Simulation summary

Compound; Space group; Case; Method; Remark; Effective mass of electrons [m0]
C6H6TlIO2; P-1, no. 2; on the lattice of C6H6AlIO2; vdW-DF2; -; 0.94
Al1 B2 In2 N5; R3m, no. 160; -; r²SCAN; -; 0.25
F3 Ga1 H3 N1; Aem2, no. 39; +1.5% biaxial strain in the (010) plane; GLLB-SC; -; 0.61
La2 S7 Zr2; Fd-3m, no. 227; -; r²SCAN; -; 0.37
Ag1 Cd1 S4 Tl1 Zn1; Ama2, no. 40; -; r²SCAN; -; 0.11
As8 Ge1 Mg4 Sn3; P1, no. 1; +1% uniaxial strain along [001]; mBEEF; -; 0.11
Be2 Se5 Zn3; R3m, no. 160; -; GGA-PBEsol; -; 0.14
tetragonal CHN; I4mm; at 4 GPa; r2SCAN+D3(BJ); -; 1.10
Cl1 H2 I3 Lu1 Sc1; P3m1, no. 156; -; DFT-LDA; doubtful; 1.04
Ag1 Ga2 Na1 S4; I-42m, no. 121; -; DFT-LDA; -; 0.19
Br2 Cl4 Rb2 Te1; I4/mmm, no. 139; -; GGA-PBEsol; -; 0.47
C34H44; P-1, no. 2; at 4.5 GPa; r2SCAN+rVV10; -; 1.86